Computed values

An In atom (with a share of the trapped electrons; neighbours O at 2.10, 2.13 and 2.21 Å; nearest metal Zn at 3.01 Å; 2.43 Å from the defect) at interstitial H (charge -1; as a hydroxyl; nearest metals In at 2.4 Å, In at 2.7 Å, In at 2.8 Å, In at 2.8 Å and Zn at 3.2 Å) in amorphous In-Zn oxide (In:Zn = 5:1) was studied in HSE06 on r2SCAN geometries (remark: such values missed their lab check, which had only other elements; a learned potential made the glass; it may ionize in a larger cell; metals trap two of the electrons, and in HSE06 such forms are almost never as stable as charge +1; includes a lasting rearrangement of the glass), where its quadrupole coupling C_Q of ¹¹⁵In equals -327 MHz and its field-gradient asymmetry η equals 0.77.
Within r2SCAN, an In atom (bonded to 6 O; 2.99 Å from the defect) at interstitial H (charge +1; as a hydroxyl; nearest metals In at 2.6 Å, In at 2.7 Å, In at 2.8 Å, In at 2.9 Å and In at 3.0 Å) in amorphous In-Zn oxide (In:Zn = 2:1) (remark: such values missed their lab check, which had only other elements; a learned potential made the glass) is found to have a quadrupole coupling C_Q of ¹¹⁵In of 197 MHz and a field-gradient asymmetry η of 0.79.
An In atom (bonded to 5 O at 2.06 to 2.29 Å) in a-In–Ga–Zn–O with cation ratio In:Ga:Zn = 3:1:1 (quenched, defect-free, sample ID 6) was studied in r2SCAN (remark: such values missed their lab check, which had only other elements; a learned potential made the glass), where its quadrupole coupling C_Q of ¹¹⁵In equals 163 MHz and its field-gradient asymmetry η equals 0.79.
Within r2SCAN, an In atom (bonded to 5 O; 3.99 Å from the defect) at interstitial H (charge -1; as a hydroxyl; nearest metals Ga at 2.4 Å, Ga at 2.5 Å, Ga at 2.5 Å, In at 2.9 Å and Ga at 3.2 Å) in amorphous In-Ga-O with In:Ga = 1:2 (remark: such values missed their lab check, which had only other elements; a learned potential made the glass; metals trap two of the electrons, and in HSE06 such forms are almost never as stable as charge +1) is found to have a quadrupole coupling C_Q of ¹¹⁵In of -326 MHz and a field-gradient asymmetry η of 0.51.